Be7B2Se10 (C2, No. 5) by DFT (r2SCAN) → bulk modulus 79 GPa
GdRuB4 (Cmmm, No. 65) by DFT (r2SCAN) → bulk modulus 226 GPa